1. Ni2Sb2Sr (P4/nmm), neutral vacant Ni site (5-fold site), 30 atoms per supercell: r2SCAN meta-GGA DOS within ~0.4 eV of E_F 0.549 states/eV per atom
2. tetragonal spinel O4V2Zn, Ni incorporated on the vanadium sublattice, 1 in every 8 substituted: HSE06 hybrid DFT (remark: not the ground state) DOS within ~0.4 eV of E_F 0.001 states/eV per atom, net μ_spin per cell 15 Bohr magnetons, largest single-site spin moment (m_max) 1.732 Bohr magnetons
3. Al3Ir2Pt (P4/mmm): r2SCAN meta-GGA DOS within ~0.4 eV of E_F 0.203 states/eV per atom, G_Hill 101.9 GPa, modulus of elasticity (Hill average) 266.6 GPa, elastic stiffness constant C11 422.8 GPa, elastic stiffness constant C12 106.3 GPa, elastic stiffness constant C13 188.9 GPa
4. Zr6FeAs2 (P-62m), Pb substituting for As, 1 in 6: r2SCAN meta-GGA DOS within ~0.4 eV of E_F 0.892 states/eV per atom
5. AgMg2Ni (P4/mmm): HISS DOS within ~0.4 eV of E_F 0.303 states/eV per atom
6. Ni4CuAg (P-1): DFT-LDA DOS within ~0.4 eV of E_F 1.501 states/eV per atom, electron spin polarization in an energy window around E_F -45.67 %, largest single-site spin moment (m_max) 0.444 Bohr magnetons
7. D022 HfGa3 (I4/mmm), In substituting for Ga (site 2 of 2), 1 in 27: r²SCAN+SOC DOS within ~0.4 eV of E_F 0.253 states/eV per atom
8. Al2BaGe2 (I4/mmm), Sn incorporated on the Ge sublattice, 1 in every 10 substituted: SOGGA DOS within ~0.4 eV of E_F 0.256 states/eV per atom
9. Ga5IrTi (P4/mmm), Li incorporated on the Ga sublattice (11-fold site), 1 in every 20 substituted: DFT (PBEsol) DOS within ~0.4 eV of E_F 0.384 states/eV per atom
10. In7Sn5 (Pmm2), Al substituting for Sn (next to 6 In and 6 Sn), 10% Al: HSE06 hybrid DFT (remark: doubtful) DOS within ~0.4 eV of E_F 0.378 states/eV per atom
11. C3Nb4TaTi (Cm): r2SCAN meta-GGA DOS within ~0.4 eV of E_F 0.380 states/eV per atom
12. BiMg14Nb (P-6m2), neutral vacant Mg site (next to 1 Bi, 10 Mg and 1 Nb), 48 atoms per supercell: HSE06 hybrid DFT DOS within ~0.4 eV of E_F 0.404 states/eV per atom
13. TiNb2Co4Ag (C2/m): WC DOS within ~0.4 eV of E_F 0.873 states/eV per atom, electron spin polarization in an energy window around E_F 10.49 %, largest single-site spin moment (m_max) 0.847 Bohr magnetons
14. BaCa2Mg (P4/mmm), In incorporated on the Mg sublattice, 1 in every 8 substituted: BEEF-vdW DOS within ~0.4 eV of E_F 1.221 states/eV per atom
15. AgPt3Sb4Sr2 (C222): r2SCAN meta-GGA DOS within ~0.4 eV of E_F 0.355 states/eV per atom
16. Ti2MoNi9 (P4/mmm), neutral Ni-on-Ti antisite, 48-atom cell: DFT-LDA DOS within ~0.4 eV of E_F 0.990 states/eV per atom
17. PbPdYb (P-62m): OFR2 DOS within ~0.4 eV of E_F 0.468 states/eV per atom
18. Ir12MoTa11 (Cm): HSE06 hybrid DFT DOS within ~0.4 eV of E_F 0.575 states/eV per atom
19. Cu2MnO5 (C2/m): r2SCAN meta-GGA DOS within ~0.4 eV of E_F 0.510 states/eV per atom
20. InNi3 (P63/mmc): HISS DOS within ~0.4 eV of E_F 0.291 states/eV per atom, electron spin polarization in an energy window around E_F -31.18 %, largest single-site spin moment (m_max) 0.728 Bohr magnetons
21. Si2TiZr2 (P4/mbm), vanadium incorporated on the Ti sublattice, 1 in every 6 substituted: DFT (PBEsol) DOS within ~0.4 eV of E_F 0.818 states/eV per atom
22. Ga3RhSr (I4mm), neutral vacant Ga site (5-fold site), 25 atoms per supercell: r2SCAN meta-GGA DOS within ~0.4 eV of E_F 0.505 states/eV per atom
23. Sc2TiRh5B2 (P4/mbm): HSE06 hybrid DFT DOS within ~0.4 eV of E_F 0.180 states/eV per atom
24. Al5Ba5P (P-6m2), Y incorporated on the Ba sublattice (9-fold site), 1 in every 15 substituted: HISS DOS within ~0.4 eV of E_F 0.283 states/eV per atom